The vacancy-Si pair (VO–SiZr) in baddeleyite (zirconia) (charge +2, on the O site with 4 Zr at 2.15 to 2.27 Å and the O site with 3 Zr at 2.05 to 2.16 Å, atom: Zr with 6 O at 2.02 to 2.24 Å, 2.2 Å from the defect) was studied in DFT (r2SCAN), where its Bader charge of Zr (ground state) equals 2.63 e and its change in the Bader charge of Zr (from the perfect crystal) equals -0.03 e. Within DFT (r2SCAN), the H-vacancy pair (H_i–V_O) in ordered Hf0.5Zr0.5O2 (#7) (polar orthorhombic phase, Hf and Zr in alternate (001) planes, charge +1, on the O site with 2 Hf at 2.04 to 2.14 Å and 1 Zr at 2.17 Å, atom: Zr with 6 O at 2.03 to 2.23 Å and 1 H at 2.26 Å, 2.3 Å from the defect) (remark: the H fills the vacancy) is found to have a Bader charge of Zr (ground state) of 2.63 e and a change in the Bader charge of Zr (from the perfect crystal) of -0.04 e. Within DFT (r2SCAN), Zr substituting for Ru at the (112) antiphase boundary in RuAl (ruthenium aluminide) (#221) (with a shift of 1/2[11-1], after sliding sideways from the ideal structure) is found to have a Bader charge of Zr (on the site nearest the fault plane) of 1.33 e, a distance from Zr to its nearest atom (on the site nearest the fault plane) of 2.562 Å, a Bader charge of Zr (far from the fault) of 1.28 e, a distance from Zr to its nearest atom (far from the fault) of 2.759 Å and a relaxation volume (far from the fault) of 10.7 Å³. A Zr atom (bonded to 6 O at 2.06 to 2.38 Å; 2.1 Å from the defect's centre; 2.8 Å into the orthorhombic Hf0.5Zr0.5O2 from the electrode's outer plane that the polarization points away from) at an O vacancy (3.8 Å into the orthorhombic Hf0.5Zr0.5O2 from the electrode's outer plane that the polarization points away from) in a stack of orthorhombic Hf0.5Zr0.5O2 slab between the (111) surfaces of two TiN electrodes, with a further 5.6 O atoms per square nanometre was studied in DFT (r2SCAN) (remark: one small model of the interface; the oxide has a head-to-head domain wall), where its Bader charge of Zr (ground state) equals 2.35 e and its gain of electrons on the atom with a core hole (in the bands within about 1 eV of the Fermi level) equals 0.83. A Zr atom (bonded to 4 Cl, and to 2 Si and 2 Ti of the surface) of intact adsorbed ZrCl4 on clean C54-TiSi2(001) (coverage 0.64 per nm²) was studied in r²SCAN on r²SCAN+rVV10 geometries (remark: the thin slab distorts; the surface is metastable, as it has a lower form; partly dissociated, with a bond stretched by over 18%), where its Bader charge of Zr (ground state) equals 1.66 e, its Bader charge of Zr (with the core hole, counting its charge) equals 1.25 e and its adsorbate's gain of Bader electrons with the core hole (which overstates the charge transfer) equals 1.28. Within DFT (r2SCAN), substitutional Zr on the Cu site at the (111) intrinsic stacking fault in Cu (copper) (#225) is found to have a Bader charge of Zr (on the site nearest the fault plane) of 1.52 e, a distance from Zr to its nearest atom (on the site nearest the fault plane) of 2.62 Å, a Bader charge of Zr (far from the fault) of 1.51 e, a distance from Zr to its nearest atom (far from the fault) of 2.618 Å and a relaxation volume (far from the fault) of 12.0 Å³. Within DFT (r2SCAN), a Zr atom (bonded to 7 O at 2.08 to 2.60 Å; 3.4 Å from the defect's centre; 2.9 Å into the orthorhombic Hf0.5Zr0.5O2 from the electrode's outer plane that the polarization points towards) at H on O's site (1.1 Å outside the electrode's outer plane that the polarization points towards) in a stack of orthorhombic Hf0.5Zr0.5O2 between W(001) electrodes with 6.0 more O per nm² (remark: one small model of the interface; the stack has a lower, rebuilt form; includes a wider rearrangement of the stack) is found to have a Bader charge of Zr (ground state) of 2.55 e and a gain of electrons on the atom with a core hole (in the bands within about 1 eV of the Fermi level) of 0.82. Within DFT (r2SCAN), a Zr atom (bonded to 5 O at 2.01 to 2.46 Å and 1 Pt at 2.67 Å; 2.5 Å into the amorphous ZrO2 from the electrode's outer plane) in a stack of amorphous ZrO2 between Pt(111) electrodes (remark: one small model of the interface) is found to have a Bader charge of Zr (ground state) of 2.51 e and a gain of electrons on the atom with a core hole (in the bands within about 1 eV of the Fermi level) of 0.18. Within r²SCAN on r²SCAN+rVV10 geometries, a Zr atom (bonded to 4 F, and to 2 O of the surface) of intact adsorbed ZrF4 on (101)-oriented α-cristobalite SiO2 with a single-silanol surface concentration of 4.9 × 10¹⁴ cm⁻² (coverage 0.61 per nm²) is found to have a Bader charge of Zr (ground state) of 2.79 e, a Bader charge of Zr (with the core hole, counting its charge) of 2.96 e and an adsorbate's gain of Bader electrons with the core hole (which overstates the charge transfer) of 0.20. Within r²SCAN+rVV10, single Zr atom on freestanding pristine monolayer MoTe2 in the 1H phase (where it lands) is found to have a Bader charge of Zr of 0.97 e, a Hirshfeld moment of Zr of 1.98 μB, a net spin moment of 4 μB, a shortest Zr-Te distance of 2.77 Å and a shortest Zr-Mo distance of 3.47 Å. Within r²SCAN on r²SCAN+rVV10 geometries, a Zr atom (bonded to 3 N and 5 C) of intact adsorbed ZrCp(NMe2)3 on pristine ruthenium (0001) substrate (coverage 0.99 per nm²) is found to have a Bader charge of Zr (ground state) of 2.11 e, a Bader charge of Zr (with the core hole, counting its charge) of 1.78 e and an adsorbate's gain of Bader electrons with the core hole (which overstates the charge transfer) of 1.06. Within DFT (r2SCAN), substitutional Zr solute on the Sc site at a coherent (111) twin boundary in Al3Sc (scandium trialuminide) (#221) is found to have a Bader charge of Zr (on the site nearest the fault plane) of 0.90 e, a distance from Zr to its nearest atom (on the site nearest the fault plane) of 2.891 Å, a Bader charge of Zr (far from the fault) of 0.84 e, a distance from Zr to its nearest atom (far from the fault) of 2.899 Å and a relaxation volume (far from the fault) of -0.2 Å³. Zr diffusion by exchange with a vacancy in NiAl (nickel monoaluminide) (#221) (on Al's site, paired with a vacancy of Al) was studied in DFT (r2SCAN), where its Bader charge of Zr (in the lowest state) equals 1.53 e, its magnetic moment of Zr (in the lowest state) equals 0.0 μB, its relaxation volume (in the lowest state) equals 2.4 Å³, its shortest Zr-Ni distance (in the lowest state) equals 2.51 Å and its shortest Zr-Al distance (in the lowest state) equals 2.89 Å.